Calculated properties

BaSr4O5 (C2/m) by PET-MAD-S 1.6 (machine-learned potential) => min. optical phonon freq. at Γ (imag. as negative) 76.93 cm-1
Au3BiS4 (C2/m) by PET-OMAD-S (machine-learned potential) => min. optical phonon freq. at Γ (imag. as negative) -150.1 cm-1
trigonal NiAg3InBi (P3m1, no. 156) by PET-OMat-S (machine-learned potential) => min. optical phonon freq. at Γ (imag. as negative) 52.69 cm-1
hexagonal V4AuAlC2 (P-6m2, no. 187) by hybrid DFT (HSE06) => min. optical phonon freq. at Γ (imag. as negative) 85.70 cm-1
trigonal InB2NSb2 (P3m1, no. 156) by DFT (PBEsol) => min. optical phonon freq. at Γ (imag. as negative) 62.27 cm-1
monoclinic CsK2Ag3C6 (C2/m, no. 12) by MACE-MPA-0 (machine-learned potential) => min. optical phonon freq. at Γ (imag. as negative) 14.42 cm-1
rhombohedral SrSnTi2O6 (R3, no. 146) by MACE-MPA-0 (machine-learned potential) (remark: doubtful: it relaxed to a cell whose proportions differ from the given one's by over 8%) => min. optical phonon freq. at Γ (imag. as negative) 100.6 cm-1
tetragonal Ba3ScPt4 (P4/mmm, no. 123) by DFT (PBEsol) => min. optical phonon freq. at Γ (imag. as negative) 27.81 cm-1
hexagonal Mo4GaSiC2 (P-6m2, no. 187) by PET-MAD-S 1.6 (machine-learned potential) => min. optical phonon freq. at Γ (imag. as negative) 72.98 cm-1
ZrTaSTe3 (P3m1) by HSE06+D3(BJ) => min. optical phonon freq. at Γ (imag. as negative) 34.99 cm-1
trigonal ordered Cd0.25Zn0.75S0.625Te0.375 (P3m1, no. 156) by Stillinger-Weber (force field) => min. optical phonon freq. at Γ (imag. as negative) 27.40 cm-1
hexagonal Co2Au2CuSb (P-6m2, no. 187) by SevenNet-l3i5 (machine-learned potential) => min. optical phonon freq. at Γ (imag. as negative) -97.56 cm-1